| compound | space group | case | theory | result |
|---|---|---|---|---|
| HgCs2S2 | C2/m | - | r²SCAN+rVV10 | net magnetic moment 0.00 μB per atom |
| Li3AsO4 | Pmn21 | (230) surface | r2SCAN | surface energy 0.57 J/m² |